First-principles data

DFT-PBEsol predicts that LaLuS₂ [P4/mmm] has a bulk modulus of 98 GPa.